Calculated properties

| compound | symmetry | functional | result |
|---|---|---|---|
| CsZnPO4 | Pnma | r²SCAN | average Bader volume per Cs atom 36.2 Å³; average Bader volume per Zn atom 10.6 Å³; average Bader volume per P atom 2.8 Å³; average Bader volume per O atom 16.8 Å³ |
| AgAlCa | P-6m2, hexagonal | r²SCAN | formation energy per atom -0.29 eV/atom |
| K3O8SnTl3 | R-3m, rhombohedral | r²SCAN | electron effective mass m* 0.36 m₀ |
| La3Mg3Y2 | Immm, orthorhombic | r²SCAN | minimum yttrium–magnesium bond distance d_min 3.26 Å; minimum lanthanum–magnesium bond distance d_min 3.41 Å |
| CrNiRb2S4 | Fddd, orthorhombic | r2SCAN+rVV10 | minimum chromium–sulfur bond distance d_min 2.13 Å; minimum nickel–sulfur bond distance d_min 2.20 Å; minimum rubidium–sulfur bond distance d_min 3.31 Å |
| CTa3 | R-3m, rhombohedral | r²SCAN | average Bader volume per Ta atom 16.5 Å³; average Bader volume per C atom 10.8 Å³ |
| C8H13NO3S | P2_1, monoclinic | r2SCAN+rVV10 | c-axis hole effective mass 2.2 m₀; hole effective mass along [010] 7.2 m₀ |
| AcBrFI | R3m, rhombohedral | r2SCAN+rVV10 | electron effective mass m* 0.72 m₀ |
| Cu7Ni4Rh | P-1, triclinic | r²SCAN | shortest Cu–Cu distance 2.47 Å; minimum nickel–copper bond distance d_min 2.47 Å; minimum rhodium–copper bond distance d_min 2.53 Å |
| F4LaRb | Pnma, orthorhombic | r²SCAN | hole effective mass along [010] 11 m₀; mh* (∥ a) 16 m₀; c-axis hole effective mass 34 m₀ |
| Al3Ge2O14SbSr3 | P321, trigonal | r²SCAN | K/μ 2.12; speed of longitudinal sound waves 6.23 km s⁻¹; shear sound velocity 3.35 km s⁻¹; vm 3.74 km s⁻¹; θ_Debye 472 K; minimum phonon thermal conductivity 1.3 W/(m·K) |
| CaIn2LaNi4 | Pmm2, orthorhombic | r²SCAN | ε1 at 633 nm -4.8; imaginary relative permittivity (2nk) at 633 nm 16 |